Calculations on Li2TaSbO6 in R3, no. 146 with RPBE yield a conduction-band effective mass of 0.70 m_e. With MACE-MPA-0 (machine-learned potential), we obtain for In2CS in P3m1, no. 156 a ΔEf of 0.29 eV/atom. With MACE-MPA-0 (machine-learned potential), we obtain for CoNi2Cu in P2/m, no. 10 (under uniaxial strain of -0.8% in the [010] direction) an elastic strain energy of 0.579 meV/atom and a σ_uniaxial (tensile > 0) of -2.105 GPa. Calculations on ordered AlP0.25Sb0.75 in Pmm2, no. 25 with PET-MAD-S 1.6 (machine-learned potential) yield an atomic volume of 27.0 Å^3/atom. With PET-OMat-S+D3(BJ) (machine-learned potential), we obtain for La2SSe2 in P-6m2, no. 187 (remark: without LO-TO splitting) an ω_max(Γ) of 322 cm-1. Calculations on pre-perovskite PbTiO3 in I4/m with optB88-vdW yield a computed direct gap Eg,dir of 2.373 eV. With PET-OMat-S (machine-learned potential), we obtain for Li2PbZrSe4 in Pmm2, no. 25 (remark: without LO-TO splitting) an ω_max(Γ) of 262 cm-1. Calculations on ordered Ge0.5Si0.5O2 in Cmmm, no. 65 ([001]–[010] shear strain: +3%) with GGA-PBE yield a min. optical phonon freq. at Γ (imag. as negative) of 184.4 cm-1, a mean high-frequency relative permittivity of 3.945 and a mean long-wavelength refractive index of 1.986.